First-principles data

r2SCAN+rVV10 with PBEsol's Born charges and ε∞ run on TiO2 in the rutile structure with Al on 1 of the Ti sites and F on 1 of the O sites in 8 formula units, (110) film, biaxial strain η = -2%, minimum-energy configuration among those sampled, Cm space group, ideal rutile coordinates with a ≤ b, single domain, strain-clamped, at 0 K (remark: this method missed its lab check; the cell is polar, so this may be a frozen ferroelectric's response; undoped rutile TiO2 comes out much too soft) finished: effective out-of-plane k value over ±1 MV/cm = 86.6, out-of-plane polarization change ΔP⊥ under a field of 1 MV/cm applied in the stiffer sense = 6.05 μC/cm2, out-of-plane energy storage density at 1 MV/cm (stiffer polarity) = 2.82 J/cm³